{"compound": "tetragonal TiTa2NbC4", "space_group": "P4/mmm, tetragonal", "system": "(1 1 0) slab, 4.4-Å-thick slab", "method": "r2SCAN", "density of states within about 0.2 eV of the Fermi level [states/eV per atom]": 0.381}
{"compound": "monoclinic La3Ga2Ge4", "space_group": "C2/m, monoclinic", "system": "(1 1 0) slab, 12.0-Å-thick slab", "method": "r2SCAN", "density of states within about 0.2 eV of the Fermi level [states/eV per atom]": 0.345}
{"compound": "hexagonal CrRu3", "space_group": "P63/mmc, hexagonal", "system": "(0001) slab, 10.6-Å-thick slab", "method": "r2SCAN", "remark": "doubtful", "density of states within about 0.2 eV of the Fermi level [states/eV per atom]": 1.115, "spin polarisation near the Fermi level [%]": 12.37, "largest spin moment on one atom [μB]": 3.209}
{"compound": "monoclinic Ca3Ir2B", "space_group": "C2/c, monoclinic", "system": "(1 0 0) slab, 13.4-Å-thick slab", "method": "MVS", "density of states within about 0.2 eV of the Fermi level [states/eV per atom]": 0.456}
{"compound": "hexagonal Hf3Au2CuAl3", "space_group": "P-62m, hexagonal", "system": "(10-10) slab, 17.5-Å-thick slab", "method": "PBEsol", "density of states within about 0.2 eV of the Fermi level [states/eV per atom]": 0.548}
{"compound": "tetragonal Sn4BiTe5", "space_group": "I4/m, tetragonal", "system": "(1 1 0) slab, 14.1-Å-thick slab", "method": "PBEsol", "remark": "doubtful", "density of states within about 0.2 eV of the Fermi level [states/eV per atom]": 0.473}
{"compound": "tetragonal ScRu2Ga2", "space_group": "P4/mbm, tetragonal", "system": "(1 0 0) slab, 10.6-Å-thick slab", "method": "PBEsol", "density of states within about 0.2 eV of the Fermi level [states/eV per atom]": 0.601}
{"compound": "HfZrCoAs", "system": "(100) film, about 10 Å thick (on the ordered crystal's own axes), with Bi for the outermost As", "method": "HSE06", "density of states within about 0.2 eV of the Fermi level [states/eV per atom]": 0.506}
{"compound": "hexagonal Y3NiAl3Ge2", "space_group": "P-62m, hexagonal", "system": "(10-10) slab, 6.0-Å-thick slab", "method": "HSE06", "density of states within about 0.2 eV of the Fermi level [states/eV per atom]": 0.275}
{"compound": "tetragonal BaCuBiAs", "space_group": "P4/nmm, tetragonal", "method": "r2SCAN", "density of states within about 0.2 eV of the Fermi level [states/eV per atom]": 0.507}
{"compound": "Mo2Zn", "system": "(10-10) film, about 12 Å thick ({211} on the underlying cubic axes), with Al for the outermost Mo", "method": "MGGAC", "density of states within about 0.2 eV of the Fermi level [states/eV per atom]": 0.307}
{"compound": "WFe2Ni", "space_group": "I-4m2", "method": "HSEsol", "density of states within about 0.2 eV of the Fermi level [states/eV per atom]": 0.358, "spin polarisation near the Fermi level [%]": -36.38, "largest spin moment on one atom [μB]": 3.017}
{"compound": "orthorhombic lithium ozonide (LiO3)", "space_group": "Imm2, orthorhombic", "system": "(0 1 0) slab, 12.4-Å-thick slab", "method": "HISS", "density of states within about 0.2 eV of the Fermi level [states/eV per atom]": 0.135}
{"compound": "cubic Au2Al", "space_group": "Fm-3m, cubic", "system": "(1 1 0) slab, 12.7-Å-thick slab", "method": "HSE03", "remark": "doubtful", "density of states within about 0.2 eV of the Fermi level [states/eV per atom]": 0.397}
{"compound": "La2Pd2In", "space_group": "P4/mbm", "system": "(100) surface, 3.9 Å film", "method": "r2SCAN+SOC", "remark": "doubtful", "density of states within about 0.2 eV of the Fermi level [states/eV per atom]": 0.819}
{"compound": "tetragonal Pt2Ni", "space_group": "I4/mmm, tetragonal", "system": "(1 0 0) slab, 5.4-Å-thick slab", "method": "N12", "density of states within about 0.2 eV of the Fermi level [states/eV per atom]": 1.662, "spin polarisation near the Fermi level [%]": -47.27, "largest spin moment on one atom [μB]": 0.832}
{"compound": "MgLa2Al", "space_group": "P4/mmm", "system": "(110) surface, 8.0 Å film", "method": "PBEsol", "remark": "doubtful: the cells may differ in a second way, such as a distortion that only some of them made, so their differences needn't come from the stated change", "density of states within about 0.2 eV of the Fermi level [states/eV per atom]": 1.183}
{"compound": "Ag3Zn3In", "space_group": "P63/m", "system": "(0001) surface, 4.6 Å film", "method": "HSE12s", "remark": "doubtful", "density of states within about 0.2 eV of the Fermi level [states/eV per atom]": 0.480}
{"compound": "Ir5Rh4", "space_group": "I4/mmm", "system": "(100) surface, 8.1 Å film", "method": "HISS", "remark": "doubtful", "density of states within about 0.2 eV of the Fermi level [states/eV per atom]": 0.763}
{"compound": "orthorhombic ZrRhAs", "space_group": "Pnma, orthorhombic", "system": "(0 1 0) slab, 5.9-Å-thick slab", "method": "r2SCAN", "density of states within about 0.2 eV of the Fermi level [states/eV per atom]": 0.551}
{"compound": "rhombohedral La4Ga2Al", "space_group": "R-3m, rhombohedral", "system": "(10-11) slab, 8.8-Å-thick slab", "method": "r2SCAN", "density of states within about 0.2 eV of the Fermi level [states/eV per atom]": 0.720}
{"compound": "trigonal ditungsten carbide (W2C)", "space_group": "P-31m, trigonal", "system": "(11-20) slab, 10.4-Å-thick slab", "method": "r2SCAN+SOC", "density of states within about 0.2 eV of the Fermi level [states/eV per atom]": 0.574}
{"compound": "orthorhombic MoPt2", "space_group": "Immm, orthorhombic", "method": "PBEsol", "density of states within about 0.2 eV of the Fermi level [states/eV per atom]": 0.612, "mean Fermi velocity [10⁵ m/s]": 5.329}
{"compound": "Pd3Te2", "space_group": "Cmcm", "system": "(110) surface, 11.1 Å film", "method": "LDA", "remark": "doubtful", "density of states within about 0.2 eV of the Fermi level [states/eV per atom]": 0.507}